compound & space group & theory & result \\
\hline
Ga1 Mg1 O4 Rh1 & Imma, No. 74 & DFT-HSE06 & computed direct gap E$_{g}$^dir 2.58 eV; computed E$_{g}$^SOC 2.59 eV \\
Cs1 N2 P1 & C2/c, No. 15 & DFT-r2SCAN & computed direct gap E$_{g}$^dir 3.99 eV \\
Au12 Sr1 & I4/mmm, No. 139 & DFT-r2SCAN & absorptive part of the interband relative permittivity at 3 eV 8.4; absorptive part of the interband relative permittivity at 5 eV 5.2 \\
Ba4 Ge3 In1 & Pmm2, No. 25 & DFT-r2SCAN & number of electrons in occupied 4s states per Ge atom 1.6; barycentre of the filled part of the Ge 4s band referenced to the Fermi energy -7.89 eV; number of electrons in occupied 4p states per Ge atom 3.6; barycentre of the filled part of the Ge 4p band referenced to the Fermi energy -1.74 eV \\
Al3 Pt1 Y2 & R-3m, No. 166 & DFT-r2SCAN & elastic constant C$_{11}$ 188 GPa; elastic constant C$_{12}$ 60.7 GPa; elastic constant C$_{13}$ 63.5 GPa; elastic constant C$_{33}$ 198 GPa; elastic constant C$_{44}$ 60.5 GPa; elastic constant C$_{14}$ -2.6 GPa \\
CoRh2Pt8 & C2/m & DFT-r2SCAN & nearest-neighbour Pt–Pt distance 2.70 Å; first-neighbor distance r(Co–Pt) 2.71 Å; first-neighbor distance r(Rh–Pt) 2.73 Å \\
LaRu2Sb2 & P4/nmm & DFT-r2SCAN & number of electrons in occupied 5d states per La atom 2.1; barycentre of the filled part of the La 5d band referenced to the Fermi energy -2.37 eV; number of electrons in occupied 4f states per La atom 0.2; barycentre of the filled part of the La 4f band referenced to the Fermi energy -1.54 eV; number of electrons in occupied 4d states per Ru atom 7.6; barycentre of the filled part of the Ru 4d band referenced to the Fermi energy -2.05 eV \\
Cu1 Ni2 Pt8 & C2/m, No. 12 & DFT-r2SCAN & mean atoms-in-molecules (AIM) charge on Ni 0.52 e; mean atoms-in-molecules (AIM) charge on Pt -0.19 e; mean atoms-in-molecules (AIM) charge on Cu 0.47 e \\
Sc3IrAg2 & Cmmm & DFT-r2SCAN & hyperbolic window width 0.00 eV; average interband ε₂ between 800 and 2500 nm 26 \\
As2 Cs2 Sb1 & Fmmm, No. 69 & r²SCAN+rVV10 & absolute value of the nuclear quadrupole coupling constant of arsenic 140 MHz; highest zero-field quadrupole resonance frequency of the As nuclei 74.2 MHz \\
Ru4 Ta1 V3 & R-3m, No. 166 & DFT-r2SCAN & bare Drude plasma energy 4.00 eV; unscreened plasma energy (minimum over polarisation directions) 3.36 eV; energy of the lowest plasmon mode 10.73 eV; percentage of solar radiation absorbed by an opaque slab 38 %; visible light transmission (VLT) through a 10 nm film 12 %; hyperbolic window width 0.00 eV \\
H4 O5 Sr3 & P-3m1, No. 164 & r²SCAN with spin–orbit coupling & r²SCAN bandgap including SOC 3.98 eV \\
C$_{32}$H$_{22}$O$_{2}$ & P-1, No. 2 & r²SCAN+rVV10 & main component V$_{zz}$ of the EFG tensor at O -17.8 ×10²¹ V/m²; asymmetry parameter η of the O EFG tensor 0.36; absolute value of the nuclear quadrupole coupling constant of oxygen 11.0 MHz; highest zero-field quadrupole resonance frequency of the O nuclei 3.23 MHz \\
Ir1 La2 Si3 & P6/mmm, No. 191 & DFT-r2SCAN & 5d-projected local density of states at the Fermi level per eV per lanthanum atom 0.42; 4f-projected local density of states at the Fermi level per eV per lanthanum atom 0.053; 5d-projected local density of states at the Fermi level per eV per iridium atom 0.29; 3p-projected local density of states at the Fermi level per eV per silicon atom 0.17 \\
CuMn2S4 & Fd-3m & DFT-r2SCAN & bare Drude plasma energy 2.25 eV; energy of the lowest plasmon mode 20.52 eV; percentage of solar radiation absorbed by an opaque slab 58 %; visible light transmission (VLT) through a 10 nm film 47 %; average interband ε₂ between 800 and 2500 nm 16 \\
Ag2 Ca2 Pd15 & R-3m, No. 166 & DFT-r2SCAN & L* 82; redness (a*) 1; CIELAB yellow-blue coordinate b* 6; C*$_{ab}$ 6 \\